First-principles data

Mg₅O₂Te₃ [#119]
functional: HISS
bulk modulus: 62 GPa

CsLiSe [P-6m2]
functional: PET-OMAD-S (machine-learned potential)
bulk modulus: 22 GPa

Ni3Zn3Al [R-3m]
functional: HSE06
bulk modulus: 131 GPa

V₅Ge [#65]
functional: HSE06
bulk modulus: 208 GPa

Hf₃MoC₄ [#221]
functional: PBEsol
bulk modulus: 276 GPa

TaNbCo4B4 [Cmmm]
functional: PBEsol
bulk modulus: 311 GPa

In₂Se₂BrI [#8]
functional: rVV10
remark: doubtful: it relaxed to a cell whose proportions differ from the given one's by over 8%
bulk modulus: 20 GPa

ScHfRhZn [#99]
functional: PET-OMAD-S (machine-learned potential)
bulk modulus: 110 GPa